Simulation summary

With harmonic transition-state theory on r2SCAN+rVV10//rev-vdW-DF2, we obtain for CCCH$_{2}$CHC(O)O* + O* -> CCCH$_{2}$CC(O)O* + OH* on Ir (100) (remark: the same calculation in rev-vdW-DF2 missed its lab check on barriers) a log10(k$_{f}$/s⁻¹) at 200 °C, per site at unit coverages of -0.2, a log10(k$_{f}$/s⁻¹) at 300 °C, per site at unit coverages of 2.2, a log10(k$_{f}$/s⁻¹) at 400 °C, per site at unit coverages of 3.9 and a log10 of the reverse rate constant in s⁻¹ at 300 °C, per site at unit coverages of -0.8.

Calculations on the reaction Al(C2H5)2(Cp)* → Al(C2H5)(Cp)* + C2H5* on Al/Cu-terminated η2-CuAl(001) (axes b < c < a) with harmonic transition-state theory on RPBE//rev-vdW-DF2 (remark: an adsorbate's ring lies on the surface, and has nearly left its metal; the reactant is unbound in this method, so this means little) yield a log10 of the rate constant of the forward reaction in s⁻¹ at 200 °C of 13.0, a log10 of the rate constant of the forward reaction in s⁻¹ at 300 °C of 13.1 and a log10 of the rate constant of the forward reaction in s⁻¹ at 400 °C of 13.1.

Calculations on the reaction CNH2* → NH2* + C* on Sc/Si-terminated ScSi(010) (axes c < a < b) with harmonic transition-state theory on optB88-vdW//rev-vdW-DF2 (remark: the same calculation in rev-vdW-DF2 missed its lab check on barriers) yield a log10 of the rate constant of the forward reaction in s⁻¹ at 200 °C of 6.1, a log10 of the rate constant of the forward reaction in s⁻¹ at 300 °C of 7.5, a log10 of the rate constant of the forward reaction in s⁻¹ at 400 °C of 8.4 and a log10 of the reverse rate constant in s⁻¹ at 300 °C, per site at unit coverages of -1.6.

Calculations on SiHCl$_{3}$* dissociation to SiHCl$_{2}$* + Cl* on the (112) face of Si-terminated tetragonal WSi$_{2}$ carrying 4.8 CH$_{3}$ per nm² (1.24 nm² of surface per periodic cell) with harmonic transition-state theory on rev-vdW-DF2 (remark: this method missed its lab check on clean surfaces' barriers; the barrier may be too high, as the path starts above the reactants' lowest state; the layer rearranges into a higher form than its reference, and a lower one may exist) yield a log10 of the rate constant of the forward reaction in s⁻¹ at 200 °C of -5.9, a log10 of the rate constant of the forward reaction in s⁻¹ at 300 °C of -2.8, a log10 of the rate constant of the forward reaction in s⁻¹ at 400 °C of -0.7 and a log10 of the reactive uptake coefficient at 300 °C, excluding site blocking by the layer of -16.8.

Calculations on the reaction TaI* → Ta* + I* on Si-terminated TaSi$_{2}$(10$\bar{1}$2) precovered with 15.7 Si per nm² (1.53 nm² of surface per periodic cell) with harmonic transition-state theory on rev-vdW-DF2 (remark: this method missed its lab check on clean surfaces' barriers; the surface itself rearranges; the layer rearranges into a lower form than its reference; counts from the reactant's rearranged layer; the top may be too high, as its layer is in a higher form than the reactant's; the layer is metastable) yield a log10 of the rate constant of the forward reaction in s⁻¹ at 200 °C of 1.8, a log10 of the rate constant of the forward reaction in s⁻¹ at 300 °C of 3.6 and a log10 of the rate constant of the forward reaction in s⁻¹ at 400 °C of 4.9.

Calculations on *CH$_{3}$NH$_{2}$ → *CH$_{2}$NH$_{2}$ + *H over Pt(111) with harmonic transition-state theory on optB88-vdW//rev-vdW-DF2 (remark: the same calculation in rev-vdW-DF2 missed its lab check on barriers) yield a log10 of the rate constant of the forward reaction in s⁻¹ at 200 °C of 1.2, a log10 of the rate constant of the forward reaction in s⁻¹ at 300 °C of 3.1, a log10 of the rate constant of the forward reaction in s⁻¹ at 400 °C of 4.4, a log10 of the reverse rate constant in s⁻¹ at 300 °C, per site at unit coverages of 3.1 and a log₁₀ of the surface reaction probability per collision from the gas phase at 300 °C of -1.9.

With harmonic transition-state theory on r2SCAN+rVV10//rev-vdW-DF2, we obtain for the reaction Rh(hfac)(CO)2* → Rh(hfac)(CO)* + CO* on Rh(211) precovered with 5.6 NH per nm² (1.78 nm² cell, hfac: hexafluoroacetylacetonate) (remark: the same calculation in rev-vdW-DF2 missed its lab check on clean surfaces' barriers; the slab's lower magnetic state isn't used; may be too fast, as any rise to the separated fragments isn't counted) a log10 of the rate constant of the forward reaction in s⁻¹ at 200 °C of 10.4, a log10 of the rate constant of the forward reaction in s⁻¹ at 300 °C of 11.0, a log10 of the rate constant of the forward reaction in s⁻¹ at 400 °C of 11.5 and a log10 of the reactive uptake coefficient at 300 °C, excluding site blocking by the layer of 0.0.

With harmonic transition-state theory on r2SCAN+rVV10//rev-vdW-DF2, we obtain for the reaction Rh(PF3)* → Rh* + PF3* on Al/Rh-terminated RhAl(110) precovered with 4.0 Al(CH3) per nm² (1.01 nm² cell) (remark: the same calculation in rev-vdW-DF2 missed its lab check on clean surfaces' barriers) a log10 of the rate constant of the forward reaction in s⁻¹ at 200 °C of 2.5, a log10 of the rate constant of the forward reaction in s⁻¹ at 300 °C of 4.4, a log10 of the rate constant of the forward reaction in s⁻¹ at 400 °C of 5.7 and a log10 of the reverse rate constant in s⁻¹ at 300 °C, per site at unit coverages of 1.7.

Calculations on the reaction CH3Cl* → CH3* + Cl* on Al/Ru-terminated RuAl(110) with harmonic transition-state theory on optB88-vdW//rev-vdW-DF2 (remark: the same calculation in rev-vdW-DF2 missed its lab check on barriers) yield a log10 of the rate constant of the forward reaction in s⁻¹ at 200 °C of 6.7, a log10 of the rate constant of the forward reaction in s⁻¹ at 300 °C of 8.0, a log10 of the rate constant of the forward reaction in s⁻¹ at 400 °C of 8.9, a log10 of the reverse rate constant in s⁻¹ at 300 °C, per site at unit coverages of -2.5 and a log₁₀ of the surface reaction probability per collision from the gas phase at 300 °C of -1.4.

With harmonic transition-state theory on rev-vdW-DF2, we obtain for the reaction cyclo[C(CH3)CH2CH2CHCH]* → MeCpH* + H* on Al-terminated D023-ZrAl3(110) (MeCpH: 1-methylcyclopentadiene) (remark: this method missed its lab check on barriers) a log10 of the rate constant of the forward reaction in s⁻¹ at 200 °C of 2.4, a log10 of the rate constant of the forward reaction in s⁻¹ at 300 °C of 4.3, a log10 of the rate constant of the forward reaction in s⁻¹ at 400 °C of 5.7 and a log10 of the reverse rate constant in s⁻¹ at 300 °C, per site at unit coverages of 6.1.

Calculations on MoBr$_{4}$* dissociation to MoBr$_{3}$* + Br* on the (112) face of Si-terminated tetragonal MoSi$_{2}$ carrying 4.0 N(CH$_{3}$)$_{2}$ per nm² (1.24 nm² of surface per periodic cell) with harmonic transition-state theory on RPBE//rev-vdW-DF2 (remark: an adsorbed state may be short-lived; the surface itself rearranges; the layer rearranges into a higher form than its reference, and a lower one may exist; the path may rise further; only an estimate, as no saddle converged; may be too fast, as any rise to the separated fragments isn't counted; the reactant is unbound in this method, so this means little) yield a log10 of the rate constant of the forward reaction in s⁻¹ at 200 °C of -29.5, a log10 of the rate constant of the forward reaction in s⁻¹ at 300 °C of -22.6 and a log10 of the rate constant of the forward reaction in s⁻¹ at 400 °C of -17.9.

With harmonic transition-state theory on r2SCAN+rVV10//rev-vdW-DF2, we obtain for the reaction HfHCp(NH)Cl* → HfCp(NH)Cl* + H* on Hf/N-terminated HfN(100) (remark: the same calculation in rev-vdW-DF2 missed its lab check on barriers) a log10 of the rate constant of the forward reaction in s⁻¹ at 200 °C of 5.5, a log10 of the rate constant of the forward reaction in s⁻¹ at 300 °C of 6.8, a log10 of the rate constant of the forward reaction in s⁻¹ at 400 °C of 7.8 and a log10 of the reverse rate constant in s⁻¹ at 300 °C, per site at unit coverages of 10.1.

Calculations on the reaction SiBrCH3* → CH3* + SiBr* on Si/Ti-terminated C54-TiSi2(131) (axes a < b < c) with harmonic transition-state theory on optB88-vdW//rev-vdW-DF2 (remark: the same calculation in rev-vdW-DF2 missed its lab check on barriers; the saddle has no imaginary mode on a rigid slab; the barrier may be too low, as DFT didn't follow the whole path) yield a log10 of the rate constant of the forward reaction in s⁻¹ at 200 °C of -0.4, a log10 of the rate constant of the forward reaction in s⁻¹ at 300 °C of 1.9, a log10 of the rate constant of the forward reaction in s⁻¹ at 400 °C of 3.5 and a log10 of the reverse rate constant in s⁻¹ at 300 °C, per site at unit coverages of 6.5.

Calculations on the reaction Al(C2H5)(acac)* → Al(acac)* + C2H5* on Al-terminated NiAl(100) (acac: acetylacetonate) with harmonic transition-state theory on RPBE//rev-vdW-DF2 (remark: the barrier may be far too high, as the top wasn't joined to the reactant; no saddle, as the path falls straight to the products) yield a log10 of the rate constant of the forward reaction in s⁻¹ at 200 °C of -0.9, a log10 of the rate constant of the forward reaction in s⁻¹ at 300 °C of 1.5, a log10 of the rate constant of the forward reaction in s⁻¹ at 400 °C of 3.2 and a log10 of the reverse rate constant in s⁻¹ at 300 °C, per site at unit coverages of 5.3.

With harmonic transition-state theory on RPBE//rev-vdW-DF2, we obtain for Al–ligand bond cleavage on Al-terminated Ni$_{2}$Al$_{3}$(10$\bar{1}$1) (Al(CH$_{3}$CH(CH$_{2}$)CH$_{3}$)F* → AlF* + CH$_{3}$CH(CH$_{2}$)CH$_{3}$*) a log10 of the rate constant of the forward reaction in s⁻¹ at 200 °C of 5.2, a log10 of the rate constant of the forward reaction in s⁻¹ at 300 °C of 6.5, a log10 of the rate constant of the forward reaction in s⁻¹ at 400 °C of 7.4 and a log10 of the reverse rate constant in s⁻¹ at 300 °C, per site at unit coverages of 2.3.

Calculations on the elementary step CH$_{3}$NH(ad) → CH$_{3}$(ad) + NH(ad) on HfSi(210) terminated by Si atoms (axis order b < c < a) with harmonic transition-state theory on rev-vdW-DF2 (remark: this method missed its lab check on barriers) yield a log10 of the rate constant of the forward reaction in s⁻¹ at 200 °C of 0.9, a log10 of the rate constant of the forward reaction in s⁻¹ at 300 °C of 3.1, a log10 of the rate constant of the forward reaction in s⁻¹ at 400 °C of 4.7 and a log10 of the reverse rate constant in s⁻¹ at 300 °C, per site at unit coverages of -4.4.

With harmonic transition-state theory on r2SCAN+rVV10//rev-vdW-DF2, we obtain for Ta(CH$_{3}$O)$_{3}$(NH$_{2}$)(ads) → Ta(CH$_{3}$O)$_{2}$(NH$_{2}$)(ads) + CH$_{3}$O(ads) on ε-TaN(10$\bar{1}$1) (N termination) (remark: the same calculation in rev-vdW-DF2 missed its lab check on barriers) a log10 of the rate constant of the forward reaction in s⁻¹ at 200 °C of 5.3, a log10 of the rate constant of the forward reaction in s⁻¹ at 300 °C of 6.8, a log10 of the rate constant of the forward reaction in s⁻¹ at 400 °C of 7.8 and a log10 of the reverse rate constant in s⁻¹ at 300 °C, per site at unit coverages of 4.3.

Calculations on N abstraction from N$_{2}$O* to give NO* and N* on Mo(110) bearing 1.7 PhEt per nm² (1.75 nm² cell, PhEt: ethylbenzene) with harmonic transition-state theory on rev-vdW-DF2 (remark: this method missed its lab check on clean surfaces' barriers; it may split as it lands; the search may have missed a lower arrangement of the layer) yield a log10 of the rate constant of the forward reaction in s⁻¹ at 200 °C of 8.1, a log10 of the rate constant of the forward reaction in s⁻¹ at 300 °C of 9.0 and a log10 of the rate constant of the forward reaction in s⁻¹ at 400 °C of 9.6.

Calculations on the reaction SiHCl$_{3}$* → SiHCl$_{2}$* + Cl* on Si-terminated PtSi(011) (axes b < a < c) precovered with 5.1 F per nm² (1.58 nm² of surface per periodic cell) with harmonic transition-state theory on RPBE//rev-vdW-DF2 (remark: the reactant is unbound in this method, so this means little) yield a log10 of the rate constant of the forward reaction in s⁻¹ at 200 °C of -15.5, a log10 of the rate constant of the forward reaction in s⁻¹ at 300 °C of -10.8 and a log10 of the rate constant of the forward reaction in s⁻¹ at 400 °C of -7.4.

Calculations on the reaction Al(CH3)2Cl* → Al(CH3)2* + Cl* on Al-terminated γ-TiAl(110) precovered with 3.7 CH3CH(CH3)O per nm² (1.37 nm² of surface per periodic cell) with harmonic transition-state theory on rev-vdW-DF2 (remark: this method missed its lab check on clean surfaces' barriers; an adsorbed state may be short-lived; the layer rearranges into a higher form than its reference, and a lower one may exist; the search may have missed a lower arrangement of the layer; no saddle, as the path falls straight to the products; may be too fast, as any rise to the separated fragments isn't counted) yield a log10 of the rate constant of the forward reaction in s⁻¹ at 200 °C of 6.8, a log10 of the rate constant of the forward reaction in s⁻¹ at 300 °C of 7.3 and a log10 of the rate constant of the forward reaction in s⁻¹ at 400 °C of 7.6.

With harmonic transition-state theory on RPBE//rev-vdW-DF2, we obtain for the reaction NbCp2* → Nb(Cp)* + (Cp)* on Si-terminated NbSi2(10-12) (remark: an adsorbate's ring lies on the surface, and has nearly left its metal) a log10 of the rate constant of the forward reaction in s⁻¹ at 200 °C of 12.4, a log10 of the rate constant of the forward reaction in s⁻¹ at 300 °C of 12.6 and a log10 of the rate constant of the forward reaction in s⁻¹ at 400 °C of 12.7.

Calculations on the reaction cyclo[CH2CH2CHCHCH]* → CpH* + H* on Si-terminated ZrSi2(021) (axes c < a < b) with harmonic transition-state theory on optB88-vdW//rev-vdW-DF2 (remark: the same calculation in rev-vdW-DF2 missed its lab check on barriers) yield a log10 of the rate constant of the forward reaction in s⁻¹ at 200 °C of 2.3, a log10 of the rate constant of the forward reaction in s⁻¹ at 300 °C of 4.2, a log10 of the rate constant of the forward reaction in s⁻¹ at 400 °C of 5.5 and a log10 of the reverse rate constant in s⁻¹ at 300 °C, per site at unit coverages of 2.8.

Calculations on the reaction AlCpCl* → Al(Cp)* + Cl* on Al/Co-terminated CoAl(110) with harmonic transition-state theory on rev-vdW-DF2 (remark: this method missed its lab check on barriers; an adsorbate's ring lies on the surface, and has nearly left its metal) yield a log10 of the rate constant of the forward reaction in s⁻¹ at 200 °C of 3.5, a log10 of the rate constant of the forward reaction in s⁻¹ at 300 °C of 5.0 and a log10 of the rate constant of the forward reaction in s⁻¹ at 400 °C of 6.1.

Calculations on the reaction H2* → 2 H* on Si-terminated IrSi(011) (axes b < a < c) precovered with 7.6 Si per nm² (1.57 nm² of surface per periodic cell) with harmonic transition-state theory on r2SCAN+rVV10//rev-vdW-DF2 (remark: the same calculation in rev-vdW-DF2 missed its lab check on clean surfaces' barriers) yield a log10 of the rate constant of the forward reaction in s⁻¹ at 200 °C of 7.9, a log10 of the rate constant of the forward reaction in s⁻¹ at 300 °C of 8.2, a log10 of the rate constant of the forward reaction in s⁻¹ at 400 °C of 8.4, a log10 of the reverse rate constant in s⁻¹ at 300 °C, per site at unit coverages of 0.8 and a log₁₀ of the surface reaction probability per collision from the gas phase at 300 °C of -3.3.